{"compound": "monoclinic Ta2O5(110) grown on cubic NaCl(110), fit 3", "method": "r2SCAN+rVV10", "interfacial work of separation [J/m2]": 0.671, "d_min (film–substrate) [angstrom]": 2.25, "interface dipole potential [eV]": 0.335}
{"compound": "Cu(001) on Ca-ended CaTiO3(010) (orthorhombic perovskite structure)", "method": "r2SCAN+rVV10", "remark": "this method failed a lab check: a work of adhesion's change between two substrates", "interfacial work of separation [J/m2]": 1.01, "interfacial work of adhesion (bounded above by 2γ of the metal) [J/m2]": 1.01, "Young's contact angle [°]": 120}